Calculated properties

hydroxylated (001) surface of monoclinic HfO2 with 7.6 bridging OH groups per nm², surface Hf atom (bonded to 6 O, and to N of the adsorbate; 1.0 Å below the adsorbate-free surface's top heavy atom) beside reacted Hf(NMe2)4 (turned into C8H25HfN4 (with H from the slab, on Hf and O)), coverage 0.95 per nm²
functional: r2SCAN ΔSCF on r2SCAN+rVV10 geometries
remark: its lab check passed, but had no case like this; its calibration, in a metal, may not carry over; other products may be lower; less sure for a transition metal in a compound
Hf 4f7/2 binding energy (referenced to the vacuum level of the adsorbate-free surface, calibrated to one measured line): 21.45 eV